First-principles data

crystal & space group & case & functional & remark & result \\
\hline
ZrRuAu$_{2}$ & No. 123 & point defect $\mathrm{V_{Ru}}^{0}$, supercell size: 32 atoms, reference: pure elements & r2SCAN & - & formation energy E$_{f}$ 1.39 eV \\
Ti$_{4}$Mo & No. 87 & (101) surface, 8.7 Å thick & rVV10 & - & work function φ 3.87 eV \\
Ti$_{6}$RuFe & No. 139 & (100) surface, 10.6 Å thick & HSE06 & doubtful: it includes the strain energy of another functional's geometry & surface energy σ 2.17 J m-2 \\
Sc$_{2}$GeTe$_{4}$ & No. 119 & (100) surface, 8.7 Å thick & PBEsol & - & valence band maximum below the vacuum level 4.68 eV \\
La$_{4}$GeSb & - & (001) surface slab, film thickness ~9 Å, plane indexed on the ordered lattice, P replacing the outermost Sb atoms & vdW-DF3-opt2 & doubtful & average DOS within approximately ±0.2 eV of the Fermi level 1.605 states/eV per atom \\
NbRhAl$_{2}$ & No. 123 & - & PET-OMAD-S (machine-learned potential) & - & elastic tensor component C$_{44}$ 114.5 GPa; ν$_{VRH}$ 0.288; polycrystalline longitudinal elastic wave velocity v$_{l}$ 6.202 km/s; speed of sound (shear waves, polycrystal) 3.382 km/s; Debye temperature from elastic wave velocities 457.8 K \\
güggenite (MgCu$_{2}$O$_{3}$) & - & point defect $\mathrm{F_{O}}$ (4-fold site), 1 out of 24 & r2SCAN+rVV10 & - & substitution energy E$_{sub}$ -0.70 eV \\
In$_{5}$As$_{3}$S$_{3}$ & No. 6 & point defect $\mathrm{V_{In}}^{0}$ (next to 3 As and 1 S), 33 atoms/cell & r2SCAN+rVV10 & doubtful: the moment doesn't fit the electron count, so bands are partly filled on this k-mesh & cell spin magnetic moment 0.667 μB; maximum spin magnetic moment on a single atom 0.130 μB \\